DFT results

Within r2SCAN+U, Li2MgNi2O5 [Cm] is found to have a formation energy of -1.79 eV atom⁻¹.
magnesite (MgCO3) [R-3c] was studied in PBE0, where its formation energy equals -2.12 eV atom⁻¹. Experiment gives it a formation enthalpy of -1095.8 kJ/mol (298 K).
Within r2SCAN meta-GGA, orthorhombic MnFe2Co3 [Cmmm] is found to have a theoretical band gap of 0.00 eV.
Within r2SCAN+rVV10, AgMnP2Se6 [C2] is found to have a formation energy of -0.32 eV atom⁻¹.
GdYb3O4F [R3m] was studied in r2SCAN meta-GGA, where its mean atomic volume equals 14.0 A^3/atom.
Within DFT (PBE), monoclinic Na2CO3 is found to have a ρ_calc of 2.44 g/cm3, an energy relative to competing phases of -225 meV/atom and a crystal binding energy relative to isolated atoms of 4.96 eV atom⁻¹. In the lab, it shows a density of 2.55 g/cm³ (natrite) and a cohesive energy of 2809.5 kJ/mol (enthalpy of atomisation at 298 K).
hexagonal Li2O2 [P63/mmc] was studied in r2SCAN+rVV10, where its ρ_calc equals 2.42 g/cm3, its energy relative to competing phases equals -45 meV/atom and its crystal binding energy relative to isolated atoms equals 3.80 eV atom⁻¹. Experiment gives it a density of 2.31 g/cm³ (hexagonal, 298 K).
rhombohedral Pt2Sn3Sb3 [R-3] was studied in r2SCAN meta-GGA, where its filled d-band upper edge position equals -2.27 eV.
rhombohedral Na8Se3S [R-3m] was studied in HSE06 hybrid DFT, where its theoretical band gap equals 3.04 eV.
Within r2SCAN meta-GGA, EuNiIr [P4122] is found to have a ρ_calc of 13.13 g/cm3, an energy relative to competing phases of -26 meV/atom, a crystal binding energy relative to isolated atoms of 5.09 eV atom⁻¹ and an electronic DOS g(E_F) of 1.22 per eV per atom.
Within DFT (PBE), cubic TiCrCo2 [Fm-3m] is found to have a mean atomic volume of 12.5 A^3/atom.
Within HSE06 hybrid DFT, monoclinic Hf3Ta2O11 [P21/c] is found to have a mean atomic volume of 11.7 A^3/atom.
orthorhombic W2Br3Cl3 [Pmma] was studied in r2SCAN+U+rVV10, where its mean atomic volume equals 27.6 A^3/atom.
Within r2SCAN+rVV10, trigonal Eu6N3Br2F [P-3m1] (remark: the magnetic order is undecided) is found to have a maximum local magnetic moment of 6.65 μB, a net magnetization of 0.67 T, an absolute spin polarisation at the Fermi level of 24 % and an energetic preference for ferromagnetism over the lowest-lying alternative ordering of 0.0 meV per magnetic atom.
Within r2SCAN meta-GGA, orthorhombic Sc5Ga3 [Cmmm] is found to have a net magnetization of 0.00 μB per atom.
Within r2SCAN+U+rVV10, hexagonal FeCl3 [P63/mcm] is found to have a formation energy of -0.99 eV atom⁻¹. As measured, FeCl3 (R-3) has a formation enthalpy of -399.49 kJ/mol (298.15 K).